Within r2SCAN shifted to the HSE06 gap, BaGa$_{2}$TiO$_{6}$ (C2/c) is found to have a refractive index at long wavelengths of 1.81, an electronic permittivity of 3.27, a refractive index at 589 nm of 1.84, a birefringence at long wavelengths of 0.097, a birefringence at 589 nm of 0.103 and a Abbe number of 37. YMoB$_{3}$ (P2$_{1}$/m) was studied in DFT (r2SCAN), where its reflectance (450 nm) equals 43 %, its reflectance (550 nm) equals 49 %, its reflectance (633 nm) equals 49 % and its reflectance (650 nm) equals 49 %.